Calculated properties

crystal, symmetry, system, functional, substitution energy [eV]
Sr2InSn, #11, "substitutional La impurity at the Sr site (next to 4 In and 3 Sn), 1 of 16 replaced", HSE06, -0.41